{"compound": "CuNb2Sb3", "space_group": "P-4m2", "system": "-0.75% uniaxial strain along [001]", "method": "HSE06", "calculated band gap [eV]": 0.00}
{"compound": "FePtPdNi5", "space_group": "P4/mmm", "method": "PBEsol+DMFT", "calculated band gap [eV]": 0.00}